Simulation summary

According to rVV10, a S-on-F substitution (site 1 of 2) in MoMgF6 (C2/m) (substituted fraction x = 1/24) has a total spin magnetic moment of the cell of 7 μB and a maximum local spin moment of 1.267 μB.
At the PBEsol level, I substituting for Po in FrYPo2 (P63/mmc) (25% I) (remark: doubtful) shows a total spin magnetic moment of the cell of 0.444 μB and a maximum local spin moment of 0.185 μB.
According to PBEsol, LiBa3Ta2O9 (P-3m1) has an electronic density of states near the Fermi level (within about 0.4 eV) of 0.642 states/eV per atom.
According to PBEsol+SOC, the (001) surface of VSnS4 (P21/c) (9.3 Å film) has a γ_surf of 0.39 J/m2.
At the PBEsol level, Al2Pt3(0001) (P63/mmc) (13.0 Å thick layer) shows an electronic density of states near the Fermi level (within about 0.2 eV) of 0.349 states/eV per atom.
At the r2SCAN level, a P-on-O substitution (site 2 of 3) in Sn3Sr2O8 (C2/m) (substituted fraction x = 1/16) shows a cell length a of 12.30 Å, a b-axis length of 6.547 Å, a lattice constant c of 5.424 Å, a mean dopant-site bond length (CN = 2) of 2.503 Å and a ΔV/V (per-atom volumes) of 3.621 %.
At the r2SCAN level, ZnCd6S4Se3 (R3m) shows a calculated widest band gap in the vicinity of the Fermi level of 1.135 eV and a calculated energy gap between occupied and unoccupied states of 1.135 eV.
According to MACE-MPA-0 (machine-learned potential), AgPd2Mg7 (P3m1) (remark: without LO-TO splitting) has a top zone-centre optical mode of 292 1/cm.